{"formula": "cesium uranate (Cs2UO4)", "sg": "I4/mmm, tetragonal", "case": "(100) face, 10.9 Å thin film", "xc": "HSEsol", "ionization potential [eV]": 4.23}
{"formula": "In2Ga2Se3Te", "sg": "Pm", "xc": "rev-vdW-DF2", "shear modulus (VRH average) [GPa]": 15.17, "Hill-averaged Young's modulus [GPa]": 37.75, "Poisson's ratio (Voigt–Reuss–Hill average)": 0.244}
{"formula": "Cl6CoLiRb2", "sg": "P-3m1, trigonal", "case": "(11-20) face, 10.3 Å thin film", "xc": "DFT-PBEsol", "surface energy σ [J/m²]": 0.20}
{"formula": "AgGeS2Se", "sg": "C2/m, monoclinic", "case": "2D form, 1L nanosheet", "xc": "HSE06+D3(BJ)", "remark": "doubtful: it includes the strain energy of another functional's geometry", "formation energy [eV per atom]": -0.14}